First-principles data

Compound, Space group, System, Method, Result
ordered Si0.75Ge0.25O2, Cc, -, DFT-r2SCAN, average ε∞ 2.624; static refractive index n(0) averaged over directions 1.620
YRuIr, Imma, (001) in-plane biaxial strain of +3%, PBEsol+DMFT, maximum dynamically screened moment of a d shell in the paramagnetic state 0.250 Bohr magnetons; maximum equal-time d-shell moment 1.583 Bohr magnetons; mass enhancement factor 1.175